Calculated properties

At the GFN1-xTB (tight binding) level, MoSi₃C₄ (P3m1) shows a V/N of 12 A^3/atom.